DFT results

Within r2SCAN meta-GGA, tetragonal Pb₂FeCl₂F₄ [I4/mmm] is found to have a volume of 18.4 Å³ per atom.